{"formula": "amorphous In-Ga mixed oxide with a molar In-to-Ga ratio of 2:1", "case": "In atom (bonded to 6 O; to 7 O without the defect; 2.39 Å from the defect) at an O vacancy (charge +2; the missing O was bonded to 3 In and 1 Ga; nearest metals In at 2.1 Å, Ga at 2.1 Å, In at 2.4 Å, In at 2.7 Å and Ga at 3.1 Å)", "xc": "HSE06 on r²SCAN geometries", "remark": "such values missed their lab check, which had only other elements; a learned potential made the glass", "C_Q(¹¹⁵In) [MHz]": -216}
{"formula": "one Ta atom on free-standing pristine monolayer 1H-WSe2", "xc": "r²SCAN+rVV10", "remark": "this method missed its lab check; a lower state that displaces an atom of the sheet isn't counted", "−ΔE_ads at the most stable site, relative to the free atom [eV]": 2.63, "energy relative to bulk Ta at its deepest site [eV]": 5.67}
{"formula": "amorphous InGaZnO4", "case": "Ga atom (neighbours O at 1.83, 1.84 and 1.92 Å; H at 1.62 Å; nearest metal In at 3.08 Å; 1.62 Å from the defect) at an O vacancy holding two H (charge +2; as one H on metal and a hydroxyl; the missing O was bonded to 2 In and 1 Ga; nearest metals Ga at 1.8 Å, In at 2.1 Å, In at 3.0 Å, Ga at 3.7 Å and Ga at 3.7 Å)", "xc": "LAK on r²SCAN geometries", "remark": "such values missed their lab check; a learned potential made the glass; the sign means little, as η is near 1", "⁷¹Ga QCC (C_Q) [MHz]": -16.2, "η (EFG)": 0.98}
{"formula": "AlAs", "sg": "#216", "case": "(111) lamella of four hexagonal-stacked layers, two interfaces together, periodic repeat of 53 Å", "xc": "HSE06 on r²SCAN geometries", "remark": "not checked against measurements", "calculated reference band gap, defect-free bulk [eV]": 2.088}
{"formula": "ordered Hf0.5Zr0.5O2", "sg": "#7", "case": "substitutional rhodium on the hafnium site (Rh_Hf), polar orthorhombic phase, alternating Hf/Zr (001) layers, charge state -3", "xc": "r²SCAN", "remark": "such values missed their lab check, which had only other elements", "defect-induced change in the 3d binding energy of one zirconium atom 4.4 Å from the center of the defect (initial-state model, relative to the perfect crystal) [eV]": -0.69}
{"formula": "amorphous SiO2 (4.1 OH/nm²)", "case": "etch step (*O)3SiF + HF(g) → (*O)2SiF2 + *OH (HF breaking the Si-O back bond), Si site with initial d(Si–F) = 1.58 Å and d(Si–O) = 1.60, 1.61, 1.63 Å, 1.45 nm² supercell", "xc": "ωB97M-V//r²SCAN+rVV10 with a CCSD(T) cluster correction", "remark": "not checked against measurements; one patch of a glass that a learned potential made; one site of one small amorphous model; the reference surface relaxed to a lower form; the surface is metastable, as it has a lower form", "binding energy of the reactant on the surface before reaction (negative if bound) [eV]": -0.43, "reaction energy from the separated reactants to the product [eV]": -1.32}
{"formula": "N-doped anatase TiO2 (2 N on O sites and 1 O vacancy per 16 formula units)", "case": "lowest-energy config. found, stress = 0, SG Pm, ideal anatase axes a ≤ b", "xc": "PBEsol on r²SCAN+rVV10 geometries", "remark": "not checked against measurements", "average Born effective charge of Ti along the a axis [e]": 6.29, "average Ti Born charge Z* parallel to b [e]": 5.98, "⟨Z*_cc⟩ of Ti [e]": 5.63, "average Born effective charge of O along the a axis [e]": -3.41, "average O Born charge Z* parallel to b [e]": -2.94, "⟨Z*_cc⟩ of O [e]": -2.88}
{"formula": "gas-phase reaction Rh(Me-amd)(cod) → Rh(Me-amd) + cod", "case": "Me-amd: N,N'-dimethylacetamidinato, cod: 1,5-cyclooctadiene", "xc": "a collision-limit estimate on ωB97M-V//PBE0-D3(BJ)", "remark": "not checked against measurements; unsure, as CCSD(T) disagrees; a ground state's spin is unsure", "log10 k_∞ (s⁻¹), upper bound, 200 °C": -17.2, "log10 k_∞ (s⁻¹), upper bound, 300 °C": -10.5, "log10 k_∞ (s⁻¹), upper bound, 400 °C": -5.9}
{"formula": "SiCl2I2* dissociation to SiClI2* + Cl* on Ni-terminated δ-Ni2Si(100) (cell axes ordered b < a < c)", "xc": "rev-vdW-DF2", "remark": "the saddle is mainly another motion than the bond's breaking", "d_TS(Si-Cl), breaking bond [angstrom]": 2.13, "imaginary frequency of the transition state (magnitude, rigid slab) [cm⁻¹]": 72, "total net Bader charge of the adsorbed species in the TS geometry [e]": -0.10, "ZPVE correction to the forward barrier height [eV]": -0.02}
{"formula": "polar orthorhombic (Pca21) Hf0.5Zr0.5O2 with Ga on 6.25% of the cation sites and compensating vacancies on 1.56% of the O sites", "case": "(111) thin film, +1% epitaxial strain, one Hf15Zr15Ga2O63 SQS supercell, lowest unconstrained path found for ferroelectric switching of 32 f.u.", "xc": "r²SCAN", "remark": "not checked against measurements", "polarization reversal barrier [meV per formula unit]": 28.3}
{"formula": "gas-phase reaction SeH(iPr) → SeH2 + propene", "xc": "transition-state theory on ωB97M(2)//PBE0-D3(BJ)", "remark": "not checked against measurements", "log10[k∞(200 °C)/s⁻¹]": -14.5, "log10[k∞(300 °C)/s⁻¹]": -9.5, "log10[k∞(400 °C)/s⁻¹]": -6.1}
{"formula": "interstitial Sb solute atom in hydrogenated amorphous silicon carbonitride SiCN:H (39% H)", "case": "averaged over cells with only the lowest-energy site of each counted", "xc": "r²SCAN+rVV10 on r²SCAN geometries", "remark": "not checked against measurements; the glass is a bond-switching model", "(+1/0) charge transition level above the VBM [eV]": 1.03, "(0/-1) charge transition level above the VBM [eV]": 2.13}
{"formula": "anatase TiO2 co-doped with 1 La on Ti and 1 Cl on O sites per 8 formula units", "case": "stress-free Cm phase, most stable arrangement tested, ideal anatase frame with a ≤ b", "xc": "PBEsol on r²SCAN+rVV10 geometries", "remark": "not checked against measurements; the anatase cell is partly reconstructed; its symmetry isn't settled", "average Born effective charge of La along the a axis [e]": 4.60, "average La Born charge Z* parallel to b [e]": 4.39, "⟨Z*_cc⟩ of La [e]": 4.33, "average Born effective charge of Ti along the a axis [e]": 6.22, "average Ti Born charge Z* parallel to b [e]": 5.17, "⟨Z*_cc⟩ of Ti [e]": 5.32}
{"formula": "bare W(110) surface", "case": "MoO2Cl2 adsorbed on a full inhibitor layer of butanethiol (bound by BuSH → C4H9* + S* + ½ H2; 2.7 per nm²), 1.48 nm² supercell", "xc": "transition-state theory on r²SCAN+rVV10", "remark": "not checked against measurements; the adsorbed precursor is ionized, so this holds only at about one per cell; with estimated vibrations", "Arrhenius parameter E_a of molecular desorption at 400 °C [eV]": 0.78, "log10 of the prefactor of molecular desorption in s⁻¹ at 400 °C": 16.4, "log10 of the molecular desorption rate constant in s⁻¹ at 250 °C": 8.8, "log10 of the molecular desorption rate constant in s⁻¹ at 400 °C": 10.6, "log10 of the molecular desorption rate constant in s⁻¹ at 550 °C": 11.6}
{"formula": "ZrO2 in the tetragonal P42/nmc phase with 3.12% lanthanum and 3.12% niobium substitution on the cation sublattice", "case": "fully relaxed, single Zr30LaNbO64 SQS", "xc": "PBEsol", "remark": "not checked against measurements", "minimum pseudocubic lattice parameter [angstrom]": 5.082, "intermediate pseudocubic lattice parameter [angstrom]": 5.090, "largest pseudocubic lattice parameter [angstrom]": 5.198}
{"formula": "the gas-phase dissociation COBr2⁺ (in loosely held pieces) → COBr + Br⁺", "xc": "ωB97M-V//ωB97X-D3(BJ)", "remark": "not checked against measurements", "dissociation energy at 0 K [eV]": 3.60}
{"formula": "amorphous SiBCN with 8% H (modelled as Si28B24N54C8H10)", "case": "reaction B-N + NH3 → B-NH2 + H-N of one molecule with one B-N bond, at one 1.45 Å bond picked as typical, with the attacked B bonded to 2 N and 1 C, and the leaving N to 1 B and 2 Si at angles of 104° and 116° to the bond", "xc": "r²SCAN on r²SCAN+rVV10 geometries", "remark": "barely checked against measurements; the glass is a bond-switching model; other bonds change too; this glass's gap and easiest reactions may be those of defects; probably about 0.2 eV too low, to judge by coupled cluster on molecules; includes the molecule's move from another atom, where it may react more easily; the attacked bond doesn't fully break", "E_act with respect to the molecule's most favorable state next to the bond [eV]": 3.54}
{"formula": "ceria (CeO2)", "sg": "Fm-3m", "case": "W on Ce's site", "xc": "r²SCAN", "Q_Bader(W), q = +2 [e]": 3.08}
{"formula": "a-InGaZnO (In:Ga:Zn = 2:1:1)", "case": "In atom (with a share of the trapped electrons; neighbours O at 2.10, 2.17, 2.24 and 2.35 Å; nearest metal In at 2.91 Å; 3.29 Å from the defect) at interstitial H (charge -1; as a hydroxyl; nearest metals Zn at 2.4 Å, Ga at 2.9 Å, In at 2.9 Å, In at 2.9 Å and In at 3.0 Å)", "xc": "r²SCAN", "remark": "a learned potential made the glass; it may ionize in a larger cell; metals trap two of the electrons, and in HSE06 such forms are almost never as stable as charge +1", "change in s-orbital occupation in the atomic sphere relative to the same atom in the defect-free structure": 0.08}
{"formula": "the gas-phase reaction BBr3(C2H4) → BBr3 + C2H4", "xc": "r²SCAN-D4//PBE0-D3(BJ)", "remark": "this method missed its lab check; a ligand is only loosely held", "enthalpy of bond dissociation at 298 K [kJ mol⁻¹]": 5.5}
{"formula": "MgO", "case": "indium diffusing interstitially, path: the lowest for long-range travel, charge +1", "xc": "r²SCAN", "remark": "not checked against measurements", "diffusion energy barrier [eV]": 1.21}
{"formula": "amorphous WO3, OH coverage 4.1 nm⁻² (native WOx model)", "case": "reaction O-H* + Hf(NMe2)4 → O-Hf(NMe2)3* + HNMe2 (with further changes of bonds; Hf(NMe2)4 = tetrakis(dimethylamido)hafnium), 1.46 nm² supercell", "xc": "optB88-vdW//r²SCAN+rVV10", "remark": "r2SCAN+rVV10 missed its lab check on barriers; from a constrained structure, not a true saddle; one patch of a glass that a learned potential made", "transition-state energy relative to the adsorbed state [eV]": 0.58, "transition-state energy relative to the separated reactants [eV]": -1.46}
{"formula": "cleavage of the FeI(CO)4–I bond in gas-phase FeI2(CO)4", "xc": "B2GP-PLYP-D3(BJ)//ωB97X-D3(BJ)", "remark": "not checked against measurements", "bond dissociation energy D_0 [eV]": 1.04}
{"formula": "H2O2(aq) + Zn(OH)(OGa(OH)2(H2O))(H2O)2(aq) → Ga(OH)2(OOH)(H2O)(aq) + Zn(OH)2(H2O)2(aq)", "case": "non-ionized species at 1 mol·L⁻¹ in pure water, solvent not modeled explicitly", "xc": "ωB97M-V/SMD//B3LYP-D4", "remark": "checked against only a few measurements", "reaction Gibbs energy Δ_rG at 25 °C [kJ mol⁻¹]": 74.7, "E_el(products) − E_el(reactants) [kJ mol⁻¹]": 103.4}